Simulation summary

We ran transition-state theory on r2SCAN+rVV10 (no better than guessing on published processes) on the initial uptake of tetrakis(dimethylamido)hafnium after the inhibitor butanal (100 Pa; a layer with a one-molecule gap in each cell wherever it stays) on bare Ru(0001) versus amorphous HfO2 with 6.7 OH per nm² (precursor at 10 Pa) (remark: this method missed its lab check on sticking probabilities; first steps on ideal surfaces, not a film's selectivity; one patch of a glass that a learned potential made; the limits are for a further step that takes 1 s or no time; this approach missed its lab check on selectivity; uptake on HfO2 is rough; uptake on Ru(0001) may be too high) and found that its lower limit of log10 of the uptake-rate ratio Ru(0001)/HfO2 at 150 °C is -3.7, its lower limit of log10 of the uptake-rate ratio Ru(0001)/HfO2 at 250 °C is -5.9, its lower limit of log10 of the uptake-rate ratio Ru(0001)/HfO2 at 350 °C is -6.6, its upper end of the range of log10(rate on Ru(0001) / rate on HfO2) for uptake at 150 °C is -0.2, its upper end of the range of log10(rate on Ru(0001) / rate on HfO2) for uptake at 250 °C is -1.8 and its upper end of the range of log10(rate on Ru(0001) / rate on HfO2) for uptake at 350 °C is -3.1.